Simulation summary

r2SCAN predicts that an O atom (bonded to 1 In and 2 Ga; 3.14 Å from the defect) at an O vacancy (charge 0; the missing O was bonded to 2 In and 1 Ga; nearest metals In at 1.4 Å, Ga at 1.7 Å, In at 2.2 Å, Ga at 3.7 Å and Ga at 3.7 Å) in glassy InGaZnO$_4$ (remark: such values missed their lab check; a learned potential made the glass) has a quadrupole coupling C_Q of ¹⁷O of 5.05 MHz and a field-gradient asymmetry η of 0.51.